Calculated properties

bare m-ZrO2(-111) surface, surface Zr atom (bonded to 6 O, and to C of the adsorbate; 0.9 Å below the adsorbate-free surface's top heavy atom) beside intact adsorbed GaEt3, coverage 0.75 per nm² | r2SCAN on r2SCAN+rVV10 geometries | Q_Bader of Zr (ground state): 2.64 e | final-state Bader charge of Zr, including the core-hole charge: 2.64 e